First-principles data

Al3InN4 in Amm2, Imm2 order by SevenNet-l3i5+D3(BJ) (machine-learned potential) => ΔH_f -1.1 eV per atom
Al₂CoRh in Fm-3m by DFT (PBEsol) => ΔH_f -0.8 eV per atom
La2MnTiO6 in Fm-3m by DFT (PBEsol) => ΔH_f -3.0 eV per atom
Zr₃BaO₆ in P4/mmm by DFT (PBE) => ΔH_f -2.7 eV per atom
Co₂PdMn in P4mm by MACE-MPA-0 (machine-learned potential) => ΔH_f 0.1 eV per atom
InY₄N₅ in R-3m by DFT (PBEsol) => ΔH_f -1.4 eV per atom
Mo₂Ti in I4/mmm by PET-OMAD-S (machine-learned potential) => ΔH_f -0.2 eV per atom
Ir₂CrMnLaAs₁₂ in P-1 by DFT (PBE) => ΔH_f -0.4 eV per atom
Pb₃Y₂Cd₃ in P-6m2 by PW91 => ΔH_f -0.1 eV per atom
Hf3Zr2O4N in R3m by vdW-DF (remark: doubtful: it includes the strain energy of another functional's geometry) => ΔH_f -2.1 eV per atom
AlB5P6 in Amm2 by PBE+D3(BJ) => ΔH_f 0.1 eV per atom
HfPbSr₂O₆ in Fm-3m by r2SCAN meta-GGA => ΔH_f -2.8 eV per atom
TbNiBi2 in P6/mmm by DFT (PBE) => ΔH_f -0.3 eV per atom
Ta₃NaO₈ in Pmmn by DFT (PBEsol) => ΔH_f -2.8 eV per atom
Ga₃P₂As in P3m1 by DFT-LDA => ΔH_f -0.4 eV per atom
BiCrSrBaSe₆ in F-43m by DFT (PBE) => ΔH_f -0.8 eV per atom